Calculations on Hg2MgS4Zn (space group Pmn21) (carriers: electrons) with HSE06 yield a least vertical distance from the electrons' band to the next, near its edge, in HSE06, up to 5 eV of 1.17 eV.